First-principles data

At the PBE0-D3(BJ) level, the gas-phase reaction Hf(iPr)(OMe)3 → HfH(OMe)3 + propene (remark: not checked against measurements) shows a reaction enthalpy at 298 K of 110.1 kJ/mol and a reaction entropy at 298 K and 1 bar of 158 J/(mol K). At the ωB97M-V//ωB97X-D3(BJ) level, the gas-phase protolysis Pt(MeCp)(CH3)3 + N2H4 → Pt(NH2NH)(MeCp)(CH3)2 + CH4 (remark: this method missed its lab check on transition metals' reaction enthalpies) shows a reaction enthalpy at 298 K of 0.9 kJ/mol, a Gibbs energy of reaction at 100 °C and 1 bar of 16.9 kJ/mol, a Gibbs energy of reaction at 200 °C and 1 bar of 20.7 kJ/mol, a Gibbs energy of reaction at 300 °C and 1 bar of 24.4 kJ/mol and a Gibbs energy of reaction at 400 °C and 1 bar of 28.0 kJ/mol. At the RPBE//PBE0-D3(BJ) level, the gas-phase reaction Ru(CH2CHCHCH2)(PhEt) → Ru(CH2CHCHCH2) + PhEt (PhEt: ethylbenzene) (remark: not checked against measurements) shows a reaction enthalpy at 298 K of 228.7 kJ/mol. According to PBE0-D3(BJ), the gas-phase reaction LaCp3 + H2O → LaCp2(OH) + CpH (remark: not checked against measurements) has a reaction enthalpy at 298 K of 53.4 kJ/mol and a reaction entropy at 298 K and 1 bar of 66 J/(mol K). At the CCSD(T)//PBE0-D3(BJ) level, the gas-phase reaction Rh(hfac)(chd) + NH3 → Rh(NH2)(chd) + Hhfac (chd: 1,3-cyclohexadiene, hfac: hexafluoroacetylacetonato) (remark: not checked against measurements) shows a reaction enthalpy at 298 K of 162.9 kJ/mol. At the ωB97M-V//ωB97X-D3(BJ) level, the gas-phase reaction of RhCl(CO)2 with (CH3)2NNH2 to form Rh(CH3N(CH3)NH)(CO)2 by proton transfer and HCl elimination (remark: this method missed its lab check on transition metals' reaction enthalpies) shows a reaction enthalpy at 298 K of -12.0 kJ/mol, a Gibbs energy of reaction at 100 °C and 1 bar of 4.2 kJ/mol, a Gibbs energy of reaction at 200 °C and 1 bar of 8.8 kJ/mol, a Gibbs energy of reaction at 300 °C and 1 bar of 13.3 kJ/mol and a Gibbs energy of reaction at 400 °C and 1 bar of 17.7 kJ/mol. At the CCSD(T)//PBE0-D3(BJ) level, the gas-phase reaction Al(OiPr)3 + HF → AlF(OiPr)2 + iPrOH (remark: not checked against measurements) shows a reaction enthalpy at 298 K of -42.7 kJ/mol. According to PBE0-D3(BJ), the gas-phase reaction Ti(NMe2)3(NEt2) → TiH(NMe2)3 + EtN=CHMe (remark: not checked against measurements) has a reaction enthalpy at 298 K of 177.1 kJ/mol and a reaction entropy at 298 K and 1 bar of 177 J/(mol K). At the ωB97M-V//ωB97X-D3(BJ) level, the gas-phase abstraction reaction of O atoms with SiH4 to give SiH3 and OH shows a reaction enthalpy at 298 K of -42.7 kJ/mol, a Gibbs energy of reaction at 100 °C and 1 bar of -55.8 kJ/mol, a Gibbs energy of reaction at 200 °C and 1 bar of -59.4 kJ/mol, a Gibbs energy of reaction at 300 °C and 1 bar of -63.0 kJ/mol and a Gibbs energy of reaction at 400 °C and 1 bar of -66.6 kJ/mol. At the PBE0-D3(BJ) level, the gas-phase reaction ZrCp2Cl2 → ZrCp2Cl + Cl (remark: not checked against measurements) shows a reaction enthalpy at 298 K of 420.7 kJ/mol and a reaction entropy at 298 K and 1 bar of 145 J/(mol K). At the optB88-vdW//PBE0-D3(BJ) level, the gas-phase reaction dmbd → CH3C(CH2)C(CH2)CH2 + H (dmbd: 2,3-dimethylbutadiene) (remark: not checked against measurements) shows a reaction enthalpy at 298 K of 368.8 kJ/mol. According to optB88-vdW//PBE0-D3(BJ), the gas-phase reaction CuCl → Cu + Cl has a reaction enthalpy at 298 K of 356.8 kJ/mol. At the PBE0-D3(BJ) level, the gas-phase reaction WF5 → WF4 + F shows a reaction enthalpy at 298 K of 453.0 kJ/mol and a reaction entropy at 298 K and 1 bar of 116 J/(mol K). At the r2SCAN-D4//PBE0-D3(BJ) level, the gas-phase reaction MoOF4 → MoF4 + O (remark: not checked against measurements) shows a reaction enthalpy at 298 K of 617.7 kJ/mol. According to PBE0-D3(BJ), the gas-phase reaction Al(N(CH3)2)2(CH3) → Al(N(CH3)2)(CH3) + N(CH3)2 (remark: not checked against measurements) has a reaction enthalpy at 298 K of 359.5 kJ/mol and a reaction entropy at 298 K and 1 bar of 185 J/(mol K). According to ωB97M(2)//PBE0-D3(BJ), the gas-phase reaction Y(EtCp)3 + H2O → Y(EtCp)2(OH) + EtCpH (remark: not checked against measurements) has a reaction enthalpy at 298 K of 21.2 kJ/mol. At the r2SCAN+rVV10//PBE0-D3(BJ) level, the gas-phase reaction Al(CH3CH(CH2)CH3)2(CH2CHCH2) → Al(CH3CH(CH2)CH3)(CH2CHCH2)(CH3CHCH2) + CH3 (remark: not checked against measurements) shows a reaction enthalpy at 298 K of 296.4 kJ/mol. At the RPBE//PBE0-D3(BJ) level, the gas-phase reaction MoO2F2 → MoO2F + F shows a reaction enthalpy at 298 K of 547.6 kJ/mol. According to CCSD(T)//ωB97X-D3(BJ), the gas-phase abstraction reaction of H atoms with SiH3N(CH3)2 to give SiH2N(CH3)2 and H2 has a reaction enthalpy at 298 K of -61.5 kJ/mol. At the r2SCAN-D4//PBE0-D3(BJ) level, the gas-phase reaction SiCl2(CH3)2 → SiCl2(CH2)(CH3) + H (remark: not checked against measurements) shows a reaction enthalpy at 298 K of 409.4 kJ/mol. According to r2SCAN-D4//PBE0-D3(BJ), the gas-phase reaction Al(EtCp)I2 → Al(cyclo[C(CH2)CHCHCHCH])I2 + CH3 (remark: not checked against measurements) has a reaction enthalpy at 298 K of 291.6 kJ/mol. At the PBE0-D3(BJ) level, the gas-phase reaction NHCHCHNH → NHCHCNH + H (remark: not checked against measurements) shows a reaction enthalpy at 298 K of 373.1 kJ/mol and a reaction entropy at 298 K and 1 bar of 133 J/(mol K). According to PBE0-D3(BJ), the gas-phase reaction Al(N(CH3)2)2Cp → Al(N(CH3)2)2 + Cp (remark: not checked against measurements) has a reaction enthalpy at 298 K of 312.0 kJ/mol and a reaction entropy at 298 K and 1 bar of 203 J/(mol K). At the RPBE//PBE0-D3(BJ) level, the gas-phase reaction WO2F2 → WOF2 + O (remark: not checked against measurements) shows a reaction enthalpy at 298 K of 698.4 kJ/mol. At the RPBE//PBE0-D3(BJ) level, the gas-phase reaction Ru(cymene)(tmm) → Ru(tmm) + cymene (cymene: p-cymene, tmm: trimethylenemethane) (remark: not checked against measurements) shows a reaction enthalpy at 298 K of 223.1 kJ/mol. At the r2SCAN-D4//ωB97X-D3(BJ) level, the gas-phase silylation Ni(CH2CHCH2)Cp + Si2H6 → Ni(SiH3)Cp + SiH3CH2CHCH2 (remark: not checked against measurements) shows a reaction enthalpy at 298 K of 104.4 kJ/mol. According to r2SCAN-D4//ωB97X-D3(BJ), the ligand redistribution MoOCl4(g) + Zn(C2H5)2(g) → MoO(C2H5)Cl3(g) + Zn(C2H5)Cl(g) (remark: not checked against measurements) has a reaction enthalpy at 298 K of -80.7 kJ/mol. At the ωB97M-V//PBE0-D3(BJ) level, the gas-phase reaction Ta(NtBu)(NEt2)3 + HF → Ta(NtBu)F(NEt2)2 + HNEt2 (remark: not checked against measurements) shows a reaction enthalpy at 298 K of -93.0 kJ/mol, a Gibbs energy of reaction at 298 K and 1 bar of -109 kJ/mol, a Gibbs energy of reaction at 500 K and 1 bar of -121 kJ/mol and a Gibbs energy of reaction at 700 K and 1 bar of -133 kJ/mol. At the ωB97M-V//PBE0-D3(BJ) level, the gas-phase reaction MoCl4(thf)2 + NH3 → MoCl3(NH2)(thf)2 + HCl (thf: tetrahydrofuran) (remark: not checked against measurements) shows a reaction enthalpy at 298 K of 23.4 kJ/mol, a Gibbs energy of reaction at 298 K and 1 bar of 19 kJ/mol, a Gibbs energy of reaction at 500 K and 1 bar of 16 kJ/mol and a Gibbs energy of reaction at 700 K and 1 bar of 13 kJ/mol. According to PBE0-D3(BJ)//ωB97X-D3(BJ), the ligand redistribution IrF6(g) + BCl3(g) → IrClF5(g) + BCl2F(g) (remark: not checked against measurements; strong spin-orbit coupling is left out) has a reaction enthalpy at 298 K of -95.2 kJ/mol. At the PBE0-D3(BJ) level, the gas-phase reaction GaH2(NCO) → GaH + HNCO (remark: not checked against measurements) shows a reaction enthalpy at 298 K of 148.9 kJ/mol and a reaction entropy at 298 K and 1 bar of 128 J/(mol K). At the r2SCAN+rVV10//PBE0-D3(BJ) level, the gas-phase reaction Rh(C2H4)2(acac) → Rh(C2H4)(acac) + C2H4 (acac: acetylacetonate) (remark: not checked against measurements) shows a reaction enthalpy at 298 K of 194.2 kJ/mol.